SnMn<sub>2</sub>As<sub>2</sub> (P-3m1) by r2SCAN+rVV10 → E<sub>form</sub> -0.23 eV atom⁻¹
LuReC2 (P63/mmc) by r²SCAN → transport spin polarisation P<sub>t</sub> (negative for minority spin) 0.0 %, smallest principal value of the plasma frequency tensor 0.27 eV, ħω_p (largest principal component) 3.14 eV, resistivity–mean free path product 48.4 10⁻¹⁶ Ω m², ρλ figure of merit along the optimum axis 32.4 10⁻¹⁶ Ω m², v<sub>F</sub> 6.28 10⁵ m/s
Ge2Sb2Te2Se3 (P-3m1) by vdW-DF-cx → magnetization M 0.00 μB per atom
Ti<sub>2</sub>Ba<sub>2</sub>SiO<sub>8</sub> (Pc) by PBE0 → computed band-gap energy 6.34 eV